{"compound": "Nd2O2(O2)", "space_group": "C2/m", "system": "electron transport", "method": "hybrid DFT (HSE06)", "thermopower at 600 K for a doping level of 1e+21 cm⁻³ [uV/K]": -94}
{"compound": "Ge3As2Se6", "space_group": "R-3m", "system": "electron transport", "method": "r2SCAN with spin–orbit coupling", "remark": "The undoped crystal's own electrons and holes change the coefficient by 10 μV/K or more up to 10¹⁹ per cm³ at 600 K and up to 10²⁰ at 900 K, and the second set's often at heavier doping and lower temperature too. Those values, of which some even have their sign reversed, hang on the gap, and on giving electrons and holes the same relaxation time. r2SCAN usually makes a gap too narrow. HSE06 gives these bands a gap of 0.54 eV", "thermopower at 600 K for a doping level of 1e+21 cm⁻³ [uV/K]": -98}
{"compound": "HfTe5", "space_group": "Cmcm", "system": "holes", "method": "HSE06 with spin–orbit coupling", "thermopower at 600 K for a doping level of 1e+19 cm⁻³ [uV/K]": 2}
{"compound": "Ag2HgSnSe2S2", "space_group": "Fmm2", "system": "p-type conduction", "method": "HSE06 with spin–orbit coupling", "thermopower at 600 K for a doping level of 1e+18 cm⁻³ [uV/K]": 590, "thermopower at 600 K for a doping level of 1e+19 cm⁻³ [uV/K]": 408, "thermopower at 600 K for a doping level of 1e+20 cm⁻³ [uV/K]": 232, "thermopower at 600 K for a doping level of 1e+21 cm⁻³ [uV/K]": 122}